{"formula": "MgBr2 (magnesium bromide)", "sg": "R-3m, No. 166", "xc": "r2SCAN+rVV10", "ΔE_f [eV/atom]": -1.71, "lab value": "MgBr2 (CdI2 type, P-3m1): formation enthalpy = -123.7 kcal/mol (298 K)"}
{"formula": "LaSnBi", "sg": "P4/nmm, No. 129", "xc": "r2SCAN+rVV10", "ΔE_f [eV/atom]": -0.74}
{"formula": "BaAg2SnS4", "sg": "I222, No. 23", "xc": "r2SCAN+rVV10", "ΔE_f [eV/atom]": -0.94}
{"formula": "Sr2Al2SiO7", "sg": "Cmm2, No. 35", "xc": "HSE06 hybrid DFT", "ΔE_f [eV/atom]": -3.15, "lab value": "Sr2Al2SiO7 (P-421m): formation enthalpy = -941.83 kcal/mol (298 K)"}
{"formula": "olivine-type calcium thiosilicate", "xc": "r2SCAN meta-GGA", "ΔE_f [eV/atom]": -1.77}
{"formula": "LaGaAl", "sg": "I41md, No. 109", "xc": "r2SCAN meta-GGA", "ΔE_f [eV/atom]": -0.68}
{"formula": "Pb3Bi2Se6", "sg": "R-3m", "xc": "vdW-DF-cx", "ΔE_f [eV/atom]": -0.47}
{"formula": "Sr2Mg16Ga", "sg": "R3m, No. 160", "xc": "r2SCAN meta-GGA", "ΔE_f [eV/atom]": -0.06}